Computed values

BaGaAlSe4 (#125) by PBEsol -> mean electronic relative permittivity 5.998, long-wavelength refractive index (mean over directions) 2.449
InSbO4 (C2/m) by PBEsol (remark: doubtful) -> mean electronic relative permittivity 4.331, long-wavelength refractive index (mean over directions) 2.081
Mg6SeS5 (#189) by PBEsol -> mean electronic relative permittivity 5.755, long-wavelength refractive index (mean over directions) 2.399, birefringence (extraordinary less ordinary index) 0.007
Cs2CaI3Cl (Immm) by r2SCAN -> mean electronic relative permittivity 2.881, long-wavelength refractive index (mean over directions) 1.697
Sc2S3 (#70) by PBEsol (remark: doubtful) -> mean electronic relative permittivity 8.550, long-wavelength refractive index (mean over directions) 2.924
Na2LiInBr2Cl4 (#1) by r2SCAN+D4 -> mean electronic relative permittivity 2.728, long-wavelength refractive index (mean over directions) 1.651
Rb2SeCl4IBr (I4mm) by EV93 -> mean electronic relative permittivity 3.751, long-wavelength refractive index (mean over directions) 1.937
TaPtAl (#216) by PBEsol (remark: doubtful) -> mean electronic relative permittivity 23.73, mean lattice thermal conductivity at 300 K 54.48 W/(m K), mean lattice thermal conductivity at 300 K with a single isotope of each element 55.15 W/(m K), long-wavelength refractive index (mean over directions) 4.872
K3SbS3 (#160) by AM05 -> mean electronic relative permittivity 3.938, long-wavelength refractive index (mean over directions) 1.984, birefringence (extraordinary less ordinary index) -0.197
Na2HgCl4 (Cmmm) by LDA -> mean electronic relative permittivity 3.170, long-wavelength refractive index (mean over directions) 1.781
LuGa3Al2P6 (#156) by PBEsol -> mean electronic relative permittivity 9.695, long-wavelength refractive index (mean over directions) 3.114
H2CdO2 (#8) by LDA -> mean electronic relative permittivity 3.582, long-wavelength refractive index (mean over directions) 1.893; vs measured: H2CdO2 (P-3m1): refractive index 1.802 (at 589 nm, in the basal plane)
Mg2Cd2Se3S (#25) by PBEsol (remark: doubtful) -> mean electronic relative permittivity 8.574, long-wavelength refractive index (mean over directions) 2.928
BaSrSeSO8 (P3m1) by PBEsol -> mean electronic relative permittivity 2.602, long-wavelength refractive index (mean over directions) 1.613, birefringence (extraordinary less ordinary index) -0.030
SnSi2O6 (#5) by LDA -> mean electronic relative permittivity 2.786, long-wavelength refractive index (mean over directions) 1.669
Sc2InAl2N5 (R3m) by EV93 -> mean electronic relative permittivity 8.054, long-wavelength refractive index (mean over directions) 2.838, birefringence (extraordinary less ordinary index) -0.059